We ran RPBE//rev-vdW-DF2 on the splitting of adsorbed SiCl3F into adsorbed SiCl3 and one fluorine adatom on the silicon-terminated (10-11) plane of hexagonal MoSi2 and found that its transition-state level on the energy profile, with the gas-phase reactant as zero is 1.42 eV.
When the reaction Mo(CH2CHCH2)Cp(CO)2* → Mo(cyclo[CCHCHCHCH])(CH2CHCH2)(CO)2* + H* on Mo(110) precovered with 4.6 H per nm² (simulation cell of 1.75 nm² in the surface plane) is calculated with RPBE//rev-vdW-DF2 (remark: the barrier may be far too high, as the path may not begin at the reactant's lowest pose), the transition-state level on the energy profile, with the gas-phase reactant as zero is -0.76 eV and the transition-state destabilization relative to the clean surface, both energies referenced to the gas (positive = less stable) is 0.29 eV.
We ran r²SCAN+rVV10//rev-vdW-DF2 on the reaction Ru(EtCp)2* → Ru(cyclo[C(CH2CH3)CCHCHCH])(EtCp)* + H* on Ru(10-15) precovered with 1.2 (EtCp) per nm² (1.69 nm² cell) (remark: the same calculation in rev-vdW-DF2 missed its lab check on clean surfaces' barriers) and found that its transition-state level on the energy profile, with the gas-phase reactant as zero is -2.50 eV and its transition-state destabilization relative to the clean surface, both energies referenced to the gas (positive = less stable) is 0.53 eV.
When Zn(C2H5)(hfac)* → Zn(C2H5)* + hfac* on the Rh(111) surface (hfac: hexafluoroacetylacetonate) is calculated with RPBE//rev-vdW-DF2, the transition-state level on the energy profile, with the gas-phase reactant as zero is 0.14 eV.
When iodine transfer to the surface (TiI4* → TiI3* + I*) on Si-terminated C54-TiSi2(111) with an initial Cl adatom density of 10.3 nm⁻² (simulation cell of 1.36 nm² in the surface plane) is calculated with rev-vdW-DF2 (remark: this method missed its lab check on clean surfaces' barriers; the layer has a lower arrangement that the search missed; the surface itself rearranges; counts from the reactant's rearranged layer; the top may be too high, as its layer is in a higher form than the reactant's; may include a further rebuilding of the surface), the transition-state level on the energy profile, with the gas-phase reactant as zero is 0.83 eV.
We ran r²SCAN+rVV10//rev-vdW-DF2 on Ir(acac)3* → Ir(acac)2* + acac* on O-precovered Ir(111) (5.0 O/nm²) (1.61 nm² cell, acac: acetylacetonate) (remark: the same calculation in rev-vdW-DF2 missed its lab check on clean surfaces' barriers; any barrier to entering the layer is left out; DFT didn't follow the whole path) and found that its transition-state level on the energy profile, with the gas-phase reactant as zero is -1.12 eV.